First-principles data

r²SCAN+U+rVV10 predicts that Rb3CdMn2Cl9 [P-3m1] has a CBM effective mass of 0.38 mₑ.
r2SCAN gives BiAsO₃ [P2₁/c] a CBM effective mass of 0.88 mₑ.
r²SCAN+rVV10 predicts that C14H26Cl4Hg2N2O4P2S2 [P-1] has a CBM effective mass of 2.10 mₑ.
r²SCAN+rVV10 gives RbTmHgTe₃ [Cmcm] a CBM effective mass of 0.35 mₑ.
r²SCAN+U predicts that CaLaTi₂O₆ [Pc] has a CBM effective mass of 1.10 mₑ.
r²SCAN+rVV10 gives Hf₂TiS₆ [C2/m] a CBM effective mass of 0.91 mₑ.
r2SCAN predicts that ZrAuAl [F4̄3m] has a CBM effective mass of 0.45 mₑ.
r²SCAN+rVV10 gives K₂Hg₃Si₂S₈ [C2] a CBM effective mass of 0.47 mₑ.
r2SCAN predicts that MgNb₂O₄ [Pbcm] has a CBM effective mass of 1.10 mₑ.
r²SCAN+rVV10 predicts that KInSiS₄ [Cmcm] has a CBM effective mass of 0.36 mₑ.
r²SCAN+rVV10 gives C₁₂H₈Cl₂N₂ [P2₁/c] a CBM effective mass of 6.20 mₑ.
r²SCAN+rVV10 predicts that Na8As2Se [C2/m] has a CBM effective mass of 0.14 mₑ.
r2SCAN predicts that BaZnZr₂N₄ [Cmcm] has a CBM effective mass of 0.52 mₑ.
r²SCAN+U gives InCrAsO₆ [P4₂nm] a CBM effective mass of 6.80 mₑ.
r²SCAN+rVV10 predicts that BSe [R3m] has a CBM effective mass of 0.37 mₑ.
r²SCAN+rVV10 gives C₁₂H₈AgN₂O₄ [P2₁/c] a CBM effective mass of 31.00 mₑ.
r2SCAN gives LaWB₄ [Pbam] a CBM effective mass of 0.53 mₑ.
r2SCAN predicts that spinel CdAl₂S₄ has a CBM effective mass of 0.47 mₑ.
r²SCAN+rVV10 predicts that NaMgSnCl6 [P-31c] has a CBM effective mass of 1.60 mₑ.
r2SCAN predicts that Pu(OH)₂Br [P2₁/m] has a CBM effective mass of 7.30 mₑ.
HSE06 + spin-orbit coupling gives β-BaZn2As2 [I4/mmm] a CBM effective mass of 0.26 mₑ.
r²SCAN+rVV10 predicts that C₉H₁₀ClNO₃ [Cc] has a CBM effective mass of 2.40 mₑ.
r2SCAN predicts that TlSr2NdCu2O7 [Pmm2] has a CBM effective mass of 1.00 mₑ.
r²SCAN+rVV10 predicts that YAgBi₂S₅ [Cmc2₁] has a CBM effective mass of 0.33 mₑ.